## c-boron phosphide, (110) surface, 4.8 Å thick film
PBE results
electron work function: 5.6 eV

## ordered Sc$_{0.5}$Al$_{0.5}$N (P3m1), (11-20) surface, 5.0 Å thick film
LDA results
E$_{vac}$ − E$_{VBM}$: 4.6 eV

## WTe$_2$ (tungsten ditelluride), sheet
r2SCAN results
electron affinity (EA): 3.8 eV

## ordered Ta$_{0.4}$Nb$_{0.6}$N (P-6m2), neutral Nb vacancy defect (site 2 of 2), 40 atoms/cell
r2SCAN+SOC results
density of states within about 0.4 eV of the Fermi energy: 0.192 states/eV per atom